Computed values

CH3N(CH3)CH2CH2NCH2 adsorbed on Si-terminated CoSi2(111)
functional: rev-vdW-DF2
d_min(C–Si), adsorbate C to surface Si: 1.98 Å
d_min(N–Si), adsorbate N to surface Si: 1.87 Å
d_min(N–Co), adsorbate N to surface Co: 2.02 Å
longest C-N bond length in the adsorbate: 1.49 Å
r(C–C) within the adsorbate: 1.53 Å